Calculated properties

1. cubic Y2O3 (space group Ia-3, No. 206), hafnium–hydrogen complex (Hf_Y–H_i), defect charge -1, S = 1/2, Y position (6 × O, d_avg = 2.28 Å), ~C1 point symmetry: DD-PBE0 on HSE06 geometries total net spin on hydrogen atoms 0.00 electrons, total net spin on hafnium atoms 0.00 electrons, total net spin on oxygen atoms 0.38 electrons, total net spin on yttrium atoms 0.61 electrons
2. gas-phase dissociation PMe2Ph → PMe2 + Ph: CCSD(T)//ωB97X-D3(BJ) (remark: not checked against measurements) bond dissociation energy at 0 K 3.62 eV
3. surface-hydroxylated m-HfO2(001) (7.6 OH_br/nm²), C atom (in C11H24HfN3; bonded to 3 H and N; C-N 1.47 Å; one of 2 alike) of reacted HfCp(NMe2)3 (turned into C11H24HfN3 (with H from the slab, on Hf and O)), θ = 0.95 nm⁻²: PBEsol ΔSCF on r²SCAN+rVV10 geometries (remark: its lab check passed, but had no case like this; other products may be lower) BE(C 1s) relative to E_vac of the surface prior to adsorption (single-line experimental calibration) 290.28 eV
4. Zr (space group P63/mmc, No. 194), Pt impurity: RPBE on r²SCAN geometries (remark: the same calculation in r2SCAN missed its lab check on differences between solutes) equilibrium activation enthalpy of vacancy-assisted diffusion, with its most stable site as the zero of energy 2.70 eV
5. V_O+H complex in a-InTiO with In:Ti = 5:1, Fermi level at the conduction band minimum (CBM), statistics over 11 possible electron trap sites: r2SCAN (remark: a learned potential made the glass; not checked against measurements; single trapped electrons weren't searched, and may be lower in hybrids) percentage of sites whose stable charge state is +1 100 %
6. Os (space group P63/mmc, No. 194), As solute atom at an Os lattice site near the I2 SF on (0001): r2SCAN (remark: not checked against measurements; the reference site may not be converged) E_seg at the site nearest the fault plane, negative for binding -0.788 eV
7. wurtzite ZnO (space group P63mc, No. 186), sodium–sulfur complex (Na_Zn–S_O), charge +3, C1 but nearly Cs symmetry, local vibrational mode: the 4th highest of 6 found about its light atoms, mostly of atoms other than the defect's S, in a phonon gap: r2SCAN (remark: its lab check passed, but had no case like this; further local modes may be missing) harmonic vibrational wavenumber 326 cm⁻¹, harmonic frequency with ¹⁸O substituted for ¹⁶O at a nearby O site 317 cm⁻¹
8. low-cristobalite SiO2(101) with 4.9 single silanol groups per square nanometre, reaction O-MoCl4* + H2O2 → O-MoCl3(OOH)* + HCl (co-reactant's ligand exchange; following O-H* + MoCl5 → O-MoCl4* + HCl; the grafted Mo is bonded to one O of the surface), 1.63 nm² surface cell: transition-state theory on HSE06-D3(BJ)//r²SCAN+rVV10 with a CCSD(T) cluster correction (remark: r2SCAN+rVV10 missed its lab check on barriers; a lower path may exist; the products lie above the transition state; the saddle may be that of another motion) base-10 logarithm of the rate constant (s⁻¹) at 400 °C, with the adsorbed state as the initial state 7.3
9. amorphous In-Ga oxide (In:Ga = 1:5), Ga atom (bonded to 4 O; 3.57 Å from the defect) at an O vacancy (charge 0; the missing O was bonded to 2 In and 2 Ga; nearest metals Ga at 1.0 Å, Ga at 2.2 Å, In at 2.2 Å, In at 2.8 Å and Ga at 3.2 Å): r2SCAN (remark: such values missed their lab check; a learned potential made the glass) ⁷¹Ga C_Q 20.8 MHz, ηQ 0.81
10. bixbyite In2O3 (space group Ia-3), Sc on In's site, C2-symmetric In site, charge +2, no free-carrier scattering, 1e20 defects/cm³: PBEsol (partly with r²SCAN force constants) + T-matrix and Boltzmann transport (remark: the same calculation in r2SCAN missed its lab check on dopants that give free carriers; the defect's scattering is probably a little low) phonon thermal conductivity at room temperature with mean free paths limited to 20 nm by boundary scattering 3.23 W/m-K, phonon thermal conductivity at room temperature with mean free paths limited to 100 nm by boundary scattering 5.28 W/m-K, phonon thermal conductivity at room temperature with mean free paths limited to 1000 nm by boundary scattering 8.88 W/m-K
11. w-Al0.67Sc0.33N(0001) capacitor (Pt(111) electrodes, shorted, V = 0), 8 cation planes thick, ordered alloy with zigzag chains of the rarer cation, fcc Pt strained to fit the film, single domain, with 1/3 F added for each outermost cation at its top interface, polarized away from the top interface: r²SCAN+rVV10 (remark: not checked against measurements; an interface reacted) electric field across the film thickness (negative when opposing the polarisation) 0.8 MV/cm
12. 2H-WSe2 (P63/mmc) with V on 12.5% of the W sites (2.0×10²¹ cm⁻³), bulk layered crystal, periodic array of neutral dopants, at the undoped r2SCAN+rVV10 lattice, no spin-orbit coupling: TASK on r²SCAN+rVV10 geometries (remark: the same calculation in HSE06 missed its lab check) calculated bandgap shift of the undoped host with the same number of holes and a uniform compensating background 0.008 eV
13. hybrid organosilica glass (SiCOH) with CH2 substituted for one in four bridging oxygens (simulation cell Si32C16O48H32), reaction Si-O + CH3OH → Si-OCH3 + H-O of one molecule with one Si-O bond, site selected as typical, Si–O distance 1.62 Å, first shell of 3 O and 1 C for the attacked Si and 2 Si for the leaving O, Si–O–Si = 133°: r²SCAN on r²SCAN+rVV10 geometries (remark: not checked against measurements; the glass is a bond-switching model) insertion energy of the intact molecule from the gas phase to a site beside the bond in the empty glass -0.37 eV
14. Ge(100)-(2×1), with one H on each dimer atom, etch step (*Ge)GeI3 → *GeI + GeI2(g) (GeI2 leaving; once the site has reacted with 2 HI), 1.28 nm² cell: r²SCAN+rVV10 (remark: may include the relief of strain in an etched pit) zero-point contribution to the reaction energy, to separated products -0.03 eV
15. Rh_3 on clean monoclinic ZrO2(-111), lowest-lying isomer found, unreacted with the support: r²SCAN+rVV10 (remark: this method missed its lab check) ΔE per atom relative to bulk metal 2.29 eV, per-atom atomisation energy of the adsorbed cluster into gas-phase atoms, leaving the clean slab 3.50 eV
16. film of Hf0.5Zr0.5O2 on SiO2-covered Si(001), Zr atom (bonded to 6 O at 1.96 to 2.17 Å; 2.6 Å from the defect's centre; 0.2 Å into the amorphous SiO2 from the SiO2/Hf0.5Zr0.5O2 interface nearest the channel's lower face) at an O vacancy (charge 0; 0.8 Å into the amorphous SiO2 from the SiO2/Hf0.5Zr0.5O2 interface nearest the channel's lower face) in a stack: HSE06 (remark: one small model of the interface; atoms move off their sites) Zr IAO charge (ground state) 1.65 e
17. transport of a substitutional Si atom with an accompanying vacancy on the Rh sublattice along the Σ3 (111)[1-10] symmetric tilt grain boundary of CsCl-prototype RhAl: PBEsol (remark: not checked against measurements) energy change on moving the defect from bulk RhAl to the boundary (negative if energetically favourable) -2.83 eV
18. clean Ti(0001) surface, surface Ti atom (bonded to H and 9 Ti, and to N, C and Si of the adsorbate; 0.3 Å above the adsorbate-free surface's top heavy atom) beside reacted SiMe2(NMe2)2 (split into C4H10NSi (on Ti), 2 × H (on Ti) and C2H6N (on Ti)), θ = 0.84 nm⁻²: PBEsol ΔSCF on r²SCAN+rVV10 geometries (remark: its lab check passed, but had no case like this; other products may be lower) binding energy of the Ti 2p3/2 photoemission line (zero at the Fermi level, calibrated using one measured line) 453.99 eV, Ti 2p3/2 chemical shift referenced to the substrate's own Ti 2p3/2 line 0.26 eV
19. Ga dangling bond back-bonded to three N atoms near the Al2O3/Al0.25Ga0.75N(0001) interface, 0.9 Å into the Al0.25Ga0.75N from interface 1, the Ga face, (0001), of Al0.25Ga0.75N against Al2O3, total charge 0, reaction: Ga-H + NH3 → Ga-NH2 + H2: r2SCAN (remark: one path at one site in one model; an end point may not be fully relaxed; not checked against measurements) energy of the initial state with respect to a lone neutral passivated site and a free NH3 molecule 1.14 eV, energy of the activated complex (ref. charge-neutral passivated site alone and free NH3) 1.89 eV, energy of the reaction end point, taking the isolated charge-neutral passivated site plus NH3(g) as zero 1.15 eV
20. the reaction MoO2Cl2* → MoOCl2* + O* on Si-terminated Mo3Si(110) precovered with 7.4 Cl per nm², 1.35 nm² cell: RPBE//rev-vdW-DF2 (remark: the layer rearranges into a higher form than its reference, and a lower one may exist) ΔETS relative to the clean surface (gas-phase reference for both) 2.44 eV
21. non-crystalline Ga-Zn oxide of metal composition Ga:Zn = 1:2, O atom (neighbours Ga at 1.83 Å (which has 3 O), Ga at 1.88 Å (5 O), Zn at 2.01 Å (4 O); 2.88 Å from the defect) at an O vacancy holding one H (charge 0; as H on metal; the missing O was bonded to 3 Ga; nearest metals Ga at 1.7 Å, Ga at 1.9 Å, Ga at 2.3 Å, Zn at 3.4 Å and Zn at 3.7 Å): r2SCAN (remark: a learned potential made the glass; it may ionize in a larger cell; this form is never the stable one in HSE06) spin-up minus spin-down s-electron count in the atomic PAW sphere 0.010 electrons, np↑ − np↓ within the atomic PAW sphere 0.035 electrons
22. SiHBr* → SiBr* + H* on the Mo/Si-terminated (110) surface of tetragonal MoSi2: rev-vdW-DF2 (remark: not checked against measurements) energy of reaction with all species adsorbed separately -0.04 eV
23. MgO (space group Fm-3m, No. 225), aluminum–hydrogen complex (Al_Mg–H_i), charge 0, Cs symmetry, local vibrational mode: the 2nd highest of 4: PBEsol at r²SCAN's lattice harmonic mode frequency ω (78-site supercell, Brillouin zone sampled at one point) 1678 cm⁻¹
24. silicon (100) surface in the 2×1 reconstruction with one hydrogen atom bonded to each dimer atom, O atom (in C6H14O3V; bonded to V) of the adsorbed product of the step Si-H* + VO(OiPr)3 → Si-VO(OiPr)2* + iPrOH, θ = 0.85 nm⁻²: r²SCAN on r²SCAN+rVV10 geometries (remark: the product may have lower forms; less sure, as electrons probably drifted into a level that the hole pulls down) q_Bader(O) with the core hole (hole charge included) -0.55 e, Bader electrons gained by the adsorbate upon core-hole creation (overestimates the charge transfer) 0.49
25. ordered ZnSe0.25S0.75 (space group P-43m, No. 215), carbon on the zinc site, alloy with ordered site occupancies, growth conditions best suited to forming the defect, μ_C − μ_C(elemental) = 0 eV, μ_Zn − μ_Zn(elemental) = -1.7 eV: r²SCAN with HSE06 band edges (remark: not checked against measurements) formation energy in the +2 charge state with the Fermi level at the valence band maximum 2.61 eV, formation energy in the +1 charge state with the Fermi level at the valence band maximum 3.37 eV, formation energy in the 0 charge state with the Fermi level at the valence band maximum 4.91 eV, formation energy in the -1 charge state with the Fermi level at the valence band maximum 6.50 eV, formation energy in the -2 charge state with the Fermi level at the valence band maximum 9.08 eV, energy of defect formation with the Fermi level at the gap centre 4.89 eV
26. O vacancy near the interface of SiO2 on Si3N4 (model 2), d = 0.6 Å from interface 1 into a-SiO2, local coordination 2 × Si: HISS (remark: one site in one model; the same calculation in HSE06 missed its lab check) Fermi level above the amorphous Si3N4 VBM at which charge states +2 and 0 have equal formation energy 1.17 eV, Fermi level above the amorphous Si3N4 VBM at which charge states 0 and -1 have equal formation energy 3.99 eV
27. O_i in a-In-Ga-Zn-O (In:Ga:Zn = 2:1:3), site mean: r2SCAN (remark: a learned potential made the glass; not checked against measurements; it may sooner change its charge at most sites; a lower hop is often missed) lowest single-hop barrier (charge 0, the O-O bond passes to another pair of O) 1.09 eV
28. bare Pt(111), C atom (in C2H6Si; bonded to 3 H and Si; one of 2 alike) of the adsorbed product of the step SiMe3* → SiMe2* + Me* (earlier: SiMe3(NMe2) dissociates at its bond to NMe2), coverage 0.94 per nm²: r²SCAN ΔSCF on r²SCAN+rVV10 geometries (remark: not checked against measurements; the program warned about the relaxation's electronic state; the product may have lower forms) core-level C 1s binding-energy shift (relative to C bonded to 3 H and Si in gaseous SiMe3(NMe2), after adding the adsorbate-free surface's work function) -0.43 eV, initial-state term of the carbon 1s core-level shift (CLS) after adding the adsorbate-free surface's work function, taking carbon bonded to 3 H and Si in an isolated (CH₃)₃SiN(CH₃)₂ molecule as zero 1.77 eV, relaxation contribution to the C 1s XPS chemical shift (referenced to C with 3 H and one Si as bonded neighbors in TMSDMA vapor, work function of the surface before adsorption added) -2.20 eV
29. a-GeSe2, reaction Se-Se + HCl → Se-Cl + H-Se of one molecule with one Se-Se bond, average of 3 typical bonds: rev-vdW-DF2 on r²SCAN+rVV10 geometries (remark: barely checked against measurements; a learned potential made the glass; probably about 0.2 eV too low, to judge by coupled cluster on molecules; many such bonds gave no path; at some sites the attacked bond doesn't fully break; at some sites the gap nearly closes, so one determinant may be unreliable) transition state energy ETS (referenced to the free gas and pristine glass) 1.19 eV, activation barrier ΔE‡ referenced to the molecule's most stable precursor state at the bond 1.59 eV
30. hydrolysis of the Si–C bond in Si(OH)3-CH2Si(OH)3 (a cluster model of SiC or SiCO) by water in aqueous solution, microsolvated by 3 additional waters, in pure water, direct adduct-free channel, not the lowest channel located: ωB97M-V/SMD//B3LYP-D4 (remark: this method missed its lab check) Gibbs energy of activation at 25 °C taken as the largest increase from the reactants or any preceding minimum 182.7 kJ/mol
31. non-crystalline Ga-Zn oxide of metal composition Ga:Zn = 1:5, H atom (of a hydroxyl; nearest O at 0.994 and 1.78 Å; its O has Zn at 1.98 Å (which has 4 O), Zn at 2.12 Å (4 O), Zn at 2.25 Å (3 O)) at interstitial H (charge -1; as a hydroxyl; nearest metals Zn at 2.5 Å, Zn at 2.5 Å, Zn at 2.8 Å, Zn at 2.9 Å and Ga at 3.0 Å): r2SCAN (remark: such values missed their lab check, which had only other elements; a learned potential made the glass; metals trap two of the electrons, and in HSE06 such forms are almost never as stable as charge +1; includes a lasting rearrangement of the glass) quadrupolar coupling C_Q(²H) 0.212 MHz, ηQ 0.02
32. Hf(cyclo[CCHCHCHCH])(CH3)2Cp adsorbed on Hf/N-terminated HfN(100): optB88-vdW//rev-vdW-DF2 (remark: the same calculation in rev-vdW-DF2 missed its lab check) reaction energy of formation from solid hafnium, gaseous CH4 and gaseous H2 8.07 eV